DFT results

half-Heusler ScPtSb, compare: mixture by LDA against the same mixture -> ΔE_LDA vs. competing-phase mixture -234 meV atom⁻¹
Ni2GaAl (Fm-3m, no. 225), compare: mixture by LDA against the same mixture -> ΔE_LDA vs. competing-phase mixture 5 meV atom⁻¹
Y3Fe2Al3O12 garnet, compare: mixture by LDA against the same mixture -> ΔE_LDA vs. competing-phase mixture 67 meV atom⁻¹
NiZnGe (F-43m, no. 216), compare: mixture by LDA against the same mixture -> ΔE_LDA vs. competing-phase mixture 63 meV atom⁻¹
TlLuSe2 (R-3m, no. 166), compare: mixture by LDA against the same mixture -> ΔE_LDA vs. competing-phase mixture -57 meV atom⁻¹
CsRb4F5 (C2/m, no. 12), compare: mixture by LDA against the same mixture -> ΔE_LDA vs. competing-phase mixture 48 meV atom⁻¹
CaBeSi (P6_3/mmc, no. 194), compare: mixture by LDA against the same mixture -> ΔE_LDA vs. competing-phase mixture 50 meV atom⁻¹
MoBe22 (Fd-3m, no. 227), compare: mixture by LDA against the same mixture -> ΔE_LDA vs. competing-phase mixture 27 meV atom⁻¹
Ta3C2N (P6_3/mmc, no. 194), compare: mixture by LDA against the same mixture -> ΔE_LDA vs. competing-phase mixture 7 meV atom⁻¹
NaC6 (P6_3/mmc, no. 194), compare: mixture by LDA against the same mixture -> ΔE_LDA vs. competing-phase mixture -2 meV atom⁻¹
dehydroxylated pyrophyllite (Al2Si4O11) (P-1, no. 2), compare: mixture by LDA against the same mixture -> ΔE_LDA vs. competing-phase mixture 52 meV atom⁻¹
Tl2PtI6 (P4/mnc, no. 128), compare: mixture by LDA against the same mixture -> ΔE_LDA vs. competing-phase mixture -25 meV atom⁻¹
ZrCuSi2 (P4/nmm, no. 129), compare: mixture by LDA against the same mixture -> ΔE_LDA vs. competing-phase mixture 20 meV atom⁻¹
CsCu3Se2 (P-3m1, no. 164), compare: mixture by LDA against the same mixture -> ΔE_LDA vs. competing-phase mixture 110 meV atom⁻¹
Na3ThCl7 (P6_3mc, no. 186), compare: mixture by LDA against the same mixture -> ΔE_LDA vs. competing-phase mixture 42 meV atom⁻¹
Cs2Ce(PO4)2 (P-3m1, no. 164), compare: mixture by LDA against the same mixture -> ΔE_LDA vs. competing-phase mixture -19 meV atom⁻¹